Calculated properties

| formula | symmetry | case | functional | remark | enthalpy of formation [eV atom⁻¹] | measured |
|---|---|---|---|---|---|---|
| Hf1 S2 Se2 Ti1 | P2/m | - | PBE+D3(BJ) | - | -1.36 | - |
| Cd3 Mg1 S5 Se3 Zn4 | Cm | - | PET-MAD-S 1.6 (machine-learned potential) | - | -0.96 | - |
| Ta2Nb2CN3 | P3m1 | - | TPSS | doubtful: it includes the strain energy of another functional's geometry | -1.04 | - |
| Ba1 O6 Sr1 Ti1 Zr1 | Pm | - | rev-vdW-DF2 | doubtful: it includes the strain energy of another functional's geometry | -3.43 | - |
| alpha-titanium(III) chloride | - | - | PBE+D3(BJ) | - | -1.70 | formation enthalpy = -721.3 kJ/mol (α, 298 K) |
| S4 Sn1 Ta1 | P2/m | freestanding sheet, 1 monolayer | PET-MAD-S 1.6 (machine-learned potential) | doubtful: it includes the strain energy of another functional's geometry | -0.82 | - |
| BaSrHf2O6 | Imm2 | - | vdW-DF-C09 | doubtful: it includes the strain energy of another functional's geometry | -3.73 | - |
| Hf1 N3 Ti2 | Immm | - | PET-MAD-S 1.6 (machine-learned potential) | - | -1.95 | - |
| NaBa2O6Cl | Fm-3m | - | PBE+D3(BJ) | - | -1.56 | - |
| Al3 As5 Ga1 In1 | Pm | - | DFT (PBE) | doubtful: it includes the strain energy of another functional's geometry | -0.38 | - |
| O4 Si1 Sn1 | I4₁md | - | DFT (PBE) | doubtful: it includes the strain energy of another functional's geometry | -1.95 | - |
| Ge2 Ni1 Pd1 | Pmc2₁ | - | optB88-vdW | doubtful: it includes the strain energy of another functional's geometry | -0.27 | - |